Simulation summary

crystal & symmetry & functional & result \\
\hline
O6 Sc3 V1 & R3̄, rhombohedral & r2SCAN+U & minimum optical vibrational frequency 150 cm⁻¹ \\
Mg1 Mo2 O4 & Fd3̄m, cubic & r2SCAN+U+rVV10 & minimum optical vibrational frequency 150 cm⁻¹ \\
O9 Sr1 V4 & P4/n, tetragonal & r2SCAN+U & minimum optical vibrational frequency 99 cm⁻¹ \\
Mo2 O8 Sc1 Zn3 & P1̄, triclinic & r2SCAN+U & minimum optical vibrational frequency 81 cm⁻¹ \\
brunogeierite (Fe₂GeO₄) & - & r2SCAN+U & minimum optical vibrational frequency 147 cm⁻¹ \\
Bi17 O34 W3 & P1, triclinic & r2SCAN+U & minimum optical vibrational frequency 33 cm⁻¹ \\
α-MnMoO₄ & - & r2SCAN+U+rVV10 & minimum optical vibrational frequency -23 cm⁻¹ \\
Fe1 O6 V2 & C2/m, monoclinic & r2SCAN+U & minimum optical vibrational frequency 131 cm⁻¹ \\
Mn3Nb6O11 & P-3m1 & r2SCAN+U & minimum optical vibrational frequency 129 cm⁻¹ \\
O3 Sc2 & R3̄c, rhombohedral & DFT (r2SCAN) & minimum optical vibrational frequency 209 cm⁻¹; width of the negative-permittivity region between 770 and 1250 cm⁻¹ 0 cm⁻¹ \\
gamma-Ni₂SiO₄ & - & r2SCAN+U & minimum optical vibrational frequency 169 cm⁻¹ \\
Gd2Mo4O15 & P-1 & r2SCAN+U & minimum optical vibrational frequency 58 cm⁻¹ \\
rhombohedral CuFeO₂ & - & r2SCAN+U & minimum optical vibrational frequency 123 cm⁻¹ \\
double perovskite Ba₂NiMoO₆ & - & r2SCAN+U & minimum optical vibrational frequency 123 cm⁻¹ \\